Calculated properties

Q: What does hybrid DFT (HSE06) give for interstitial Ag in alpha-Al2O3 (R-3c) (charge +2, spin 1/2, about Ci symmetry, nucleus: Al with 6 O at 1.80 to 2.10 Å, 2.87 Å from the atom with the most spin, mean of 2 alike) (remark: the isotropic part lacks core polarization)?
A: The ²⁷Al isotropic hyperfine coupling constant is -3.92 MHz and the ²⁷Al anisotropic hyperfine constant b (A∥ = a + 2b) is 0.45 MHz.

Q: What does hybrid DFT (HSE06) give for the Zr(Al)-Zr(Al) complex in 2H-AlN (charge -1, spin 1/2, about Cs symmetry, nucleus: Al with 4 N at 1.83 to 1.90 Å, 3.25 Å from the atom with the most spin, mean of 2 alike) (remark: the isotropic part lacks core polarization)?
A: The ²⁷Al isotropic hyperfine coupling constant is 19.2 MHz and the ²⁷Al anisotropic hyperfine constant b (A∥ = a + 2b) is 1.17 MHz.